DFT results

According to harmonic transition-state theory on RPBE//rev-vdW-DF2, the reaction CH3C(CH2)C(CH3)CH3* → dmbd* + H* on Ru(10-15) (dmbd: 2,3-dimethylbutadiene) has a log10 k$_{f}$(200 °C) in s⁻¹ of 12.9, a log10 k$_{f}$(300 °C) in s⁻¹ of 12.9, a log10 k$_{f}$(400 °C) in s⁻¹ of 13.0 and a log10(k$_{rev}$/s⁻¹) at 300 °C, per site at unit coverages of 7.0.

At the harmonic transition-state theory on rev-vdW-DF2 level, the reaction CH3N(CH2)CH3* → CH3N(CH2)CH2* + H* on Mo(110) (remark: this method missed its lab check on barriers) shows a log10 k$_{f}$(200 °C) in s⁻¹ of 7.5, a log10 k$_{f}$(300 °C) in s⁻¹ of 8.4, a log10 k$_{f}$(400 °C) in s⁻¹ of 9.1 and a log10(k$_{rev}$/s⁻¹) at 300 °C, per site at unit coverages of 2.9.